Relaxed structures from a DFT study of the gas-phase ligand exchange BHBr2 + AlH3 → BH2Br + AlH2Br

They can include metastable forms and fragments. Learned potentials proposed many of the starting structures.

The products' complex (1 Al, 1 B, 2 Br and 4 H atoms, singlet), relaxed in ωB97X-D3(BJ):
8
pbc="F F F"
Br 1.278 -0.022 -2.568
B 0.009 0.659 1.024
H -0.816 0.653 1.885
Br 0.882 -1.318 1.013
Al -0.166 -0.692 -0.992
H -0.607 0.741 -0.088
H -1.504 -1.442 -1.29
H 0.924 1.422 1.015

The reactants' complex (1 Al, 1 B, 2 Br and 4 H atoms, singlet), relaxed in ωB97X-D3(BJ):
8
pbc="F F F"
Br 2.312 0.013 -1.078
B 0.791 0.476 0.053
H 0.482 -0.567 0.733
Br 0.961 1.967 1.302
Al -1.085 -0.654 -0.073
H -0.202 0.729 -0.719
H -2.198 -0.146 0.904
H -1.061 -1.818 -1.122
